ZrInTe (space group P4/nmm), selenium substituting for tellurium (Se_Te), 1 in 8 by r2SCAN meta-GGA -> substitutional energy -0.47 eV
α-FeMoO4, cobalt substituting for iron (Co_Fe) (site 1 of 2), 1 in 4 by r2SCAN meta-GGA -> a-axis length 9.631 Å, b-axis lattice constant 8.824 Å, unit-cell edge length c 7.648 Å, mean distance between the dopant and its 6 nearest neighbours 2.064 Å, relative change in mean atomic volume -0.339 %
Au4Ag3 (space group Immm) by PET-OMAD-S (machine-learned potential) -> E_form -0.05 eV per atom
Ga3AlAs2Sb2 (space group C2), Zn substituting for Ga (site 2 of 2), 1 in 12 by PET-OMat-S+D3(BJ) (machine-learned potential) -> substitutional energy 0.39 eV
CdHgSSe (space group Cm), bromine substituting for sulfur (Br_S) (site 1 of 4), 1 in 8 by r2SCAN meta-GGA -> substitutional energy 0.05 eV
Zr4S5SeTe2 (space group Pm), arsenic substituting for sulfur (As_S) (site 5 of 5), 1 in 15 by r2SCAN+D3(BJ) (remark: doubtful) -> substitutional energy 2.30 eV
K4Li2AlGaP4 (space group I222) by r2SCAN meta-GGA -> directionally averaged hole effective mass (harmonic mean) 1.974 m0, mixing energy relative to K2LiAlP2 and K2LiGaP2 in the Ibam structure 1.029 meV atom⁻¹
SiN2 (space group Pa-3), As substituting for N, 1 in 16 by GFN1-xTB (tight binding) -> calculated widest band gap in the vicinity of the Fermi level 5.485 eV, calculated energy of the lowest unoccupied state relative to the highest occupied state 5.485 eV
cubic Laves phase LaAl2 (space group Fd-3m), Ga substituting for Al, 1 in 16 by r2SCAN meta-GGA -> a-axis length 8.125 Å, mean distance between the dopant and its 6 nearest neighbours 2.891 Å, relative change in mean atomic volume -0.248 %
Ti5In (010) (space group Amm2), 7.3 Å film by r2SCAN+D3(BJ) -> N(E) within ~0.2 eV of E_F 1.315 states/eV per atom
Pt4Si (100) (space group P4/nmm), 5.9 Å film by DFT (PBEsol) (remark: doubtful) -> N(E) within ~0.2 eV of E_F 0.947 states/eV per atom
InNbO3, neutral indium vacancy (V_In) in a sheet, 30-atom cell by MS0 -> calculated widest band gap in the vicinity of the Fermi level 1.535 eV, calculated energy of the lowest unoccupied state relative to the highest occupied state 1.008 eV
Ba2CuGa3Al4 (space group P-4m2) by optB88-vdW -> N(E) within ~0.4 eV of E_F 0.367 states/eV per atom
WCoPt2 (space group Cmcm) by MACE-MPA-0 (machine-learned potential) -> V/N 14.3 Å³/atom
Zr3O, (11-20)-oriented slab, about 11 Å thick, with Hf for the outermost Zr by DFT (PBEsol) -> calculated bandgap energy 0.00 eV
In3Ga2AlN6 (space group R3), silicon substituting for gallium (Si_Ga) (site 1 of 2), 1 in 4 by r2SCAN meta-GGA -> a-axis length 5.764 Å, unit-cell edge length c 16.50 Å, mean distance between the dopant and its 4 nearest neighbours 1.808 Å, relative change in mean atomic volume -0.614 %
V3Rh5 (space group Amm2), neutral rhodium vacancy (Vac_Rh) (site 2 of 3), 32-atom cell, Rh-rich by MACE-MPA-0 (machine-learned potential) -> energy of formation 2.32 eV
Zr2TiSe6, neutral antisite titanium on the zirconium sublattice (Ti_Zr) in a sheet, 36-atom cell, from the pure elements by r2SCAN meta-GGA -> energy of formation 0.90 eV
Sb6S4Te5 (space group C2/m), atomically thin sheet, 2 layers by HISS+SOC -> ionization potential (IP) 5.60 eV
Ir2ZnAl, (110)-oriented slab, about 13 Å thick, with Co for the outermost Ir by DFT (PBEsol) -> average nearest-neighbor distance 2.517 Å, vertical height h between the lowest and highest atoms 10.73 Å, distance from a substituted site to the nearest host atom in the film 2.438 Å
Ga6N2P3As (space group P3m1), neutral phosphorus vacancy (V_P) (site 1 of 3), 36-atom cell, from the pure elements by r2SCAN meta-GGA -> energy of formation 3.15 eV
CdMg3ZnO5 (space group P1) by HSE06 hybrid DFT (remark: doubtful: it includes the strain energy of another functional's geometry) -> mixing energy relative to CdZn4O5 and CdMg4O5 in the I-4 structure -4.454 meV atom⁻¹
Ba2OsInO6 (space group Fm-3m) by HSE06 hybrid DFT (remark: not the ground state) -> calculated widest band gap in the vicinity of the Fermi level 2.259 eV, calculated energy of the lowest unoccupied state relative to the highest occupied state 2.259 eV, maximum local spin moment 1.677 μB
MnAgZn (110) (space group P4/nmm), 3.9 Å film by optPBE-vdW -> calculated bandgap energy 0.00 eV